First-principles data

According to GGA-PBE, rhombohedral ordered AlP₀.₅As₀.₂₅Sb₀.₂₅ (#160) has an atomic volume of 23.6 Å3/atom.
According to GGA-PBE, a Cd_Ga center in rhombohedral ordered In₀.₅Ga₀.₅P₀.₅Sb₀.₅ (#160) (site fraction 1/7) has a ΔE_sub of -0.26 eV.